| formula | symmetry | system | theory | remark | surface energy γ [J m⁻²] | experiment |
|---|---|---|---|---|---|---|
| β-MoSi2 | P6222 | (0001) surface, 6.6 Å film | PET-MAD-S 1.6 (machine-learned potential) | - | 2.02 | - |
| Fe₂CoPd | P4/mmm | (110) surface plane, 7.8 Å thick film | SevenNet-l3i5 (machine-learned potential) | - | 2.52 | - |
| phenacite-type Ge₃N₄ | - | (0001) surface plane, 4.6 Å thick film | PBE+D3 | - | 2.18 | - |
| CeNi₂SiGe | I4mm | (100) surface plane, 8.2 Å thick film | r2SCAN meta-GGA | doubtful: it includes the strain energy of another functional's geometry | 1.67 | - |
| Al₂NP | P3m1 | (112̄0) surface plane, 15.7 Å thick film | r2SCAN+D4 | doubtful: it includes the strain energy of another functional's geometry | 0.31 | - |
| PdNi₃Si₄ | P2₁/m | (010) surface plane, 5.1 Å thick film | r2SCAN meta-GGA | doubtful: it includes the strain energy of another functional's geometry | 1.71 | - |
| FeB-type TiSi | Pnma | (100) surface, 9.8 Å film | r2SCAN+rVV10 | - | 2.70 | - |
| YScN₂ | P4/mmm | (110) surface plane, 11.8 Å thick film | DFT (PBE) | - | 0.91 | - |
| Ru3Pt | Imm2 | (100) surface, 6.8 Å film | DFT-LDA | doubtful: it includes the strain energy of another functional's geometry | 3.64 | - |
| tetragonal LaVO₄ | I4₁/amd | (100) surface plane, 11.3 Å thick film | DFT (PBEsol) | doubtful: it includes the strain energy of another functional's geometry | 0.47 | - |
| ZnSiO₃ | C2/m | (001) surface plane, 11.0 Å thick film | DFT-LDA | doubtful: it includes the strain energy of another functional's geometry | 1.09 | - |
| alpha-Al₂O₃ | - | (0001) surface plane, 8.7 Å thick film | DFT (PBEsol) | - | 1.77 | Al2O3 (R-3c): mean surface energy = 1 J/m² (from equilibrium with liquid nickel, sessile drop) |
| C14 ZrAl₂ | - | (101̄0) surface plane, 9.2 Å thick film | PET-MAD-S 1.6 (machine-learned potential) | - | 1.83 | - |
| Hg | P6/mmm | (112̄0) surface plane, 14.0 Å thick film | DFT (PBE) | - | 0.10 | - |
| SnGeSiN₄ | P2₁/m | (010) surface plane, 4.7 Å thick film | DFT-LDA | - | 2.30 | - |
| ScAlN₂ | P3m1 | (112̄0) surface plane, 10.0 Å thick film | DFT (PBEsol) | - | 1.53 | - |
| ZrMoIr₂Si₂ | Pmc2₁ | (010) surface plane, 7.2 Å thick film | DFT (PBEsol) | - | 2.77 | - |
| Li4AlTaO6 | Amm2 | (010) surface, 15.5 Å film | DFT-LDA | doubtful: it includes the strain energy of another functional's geometry | 0.76 | - |
| Hf2ZrCN2 | P-3m1 | (10-10) surface, 5.6 Å film | r2SCAN+rVV10 | doubtful: it includes the strain energy of another functional's geometry | 3.16 | - |
| InAl₃N₄ | P3m1 | (112̄0) surface plane, 6.4 Å thick film | DFT (PBEsol) | - | 1.81 | - |
| Ti₂C | Fd3̄m | (001) surface plane, 4.3 Å thick film | PET-OMat-S (machine-learned potential) | - | 1.77 | - |
| Mg2Hg | Pnma | (100) surface, 6.1 Å film | r2SCAN meta-GGA | doubtful: it includes the strain energy of another functional's geometry | 0.69 | - |
| TaWMo | I4mm | (100) surface plane, 4.8 Å thick film | SevenNet-0 (machine-learned potential) | - | 3.49 | - |
| CdHg₂Zn₂Te₅ | Cm | (010) surface plane, 6.6 Å thick film | DFT (PBE) | doubtful: it includes the strain energy of another functional's geometry | 0.25 | - |
| Ti2CuAl | Pmmm | (110) surface, 7.0 Å film | DFT (PBE) | - | 1.71 | - |
| AlBN2 | R3m | (11-20) surface, 8.5 Å film | SevenNet-0 (machine-learned potential) | - | 1.04 | - |
| TlBiTe₂ | R3̄m | (112̄0) surface plane, 11.2 Å thick film | PET-OMat-S (machine-learned potential) | - | 0.33 | - |
| HfZrO₄ | Pmmn | (010) surface plane, 3.6 Å thick film | DFT (PBEsol) | doubtful: it includes the strain energy of another functional's geometry | 0.98 | - |
| alpha-W | - | (111) surface plane, 3.6 Å thick film | MEAM (force field) | doubtful | 3.85 | W (Im-3m): mean surface energy = 2.765 J/m² |
| rutile SnO₂ | - | (001) surface plane, 4.8 Å thick film | vdW-DF-cx | doubtful: it includes the strain energy of another functional's geometry | 2.26 | - |
| TiSi2-type TiGe₂ | - | (010) surface plane, 10.7 Å thick film | optB88-vdW | doubtful: it includes the strain energy of another functional's geometry | 1.27 | - |
| InAl₂As₂Sb | Imm2 | (010) surface plane, 6.4 Å thick film | r2SCAN+D3(BJ) | doubtful: it includes the strain energy of another functional's geometry | 0.85 | - |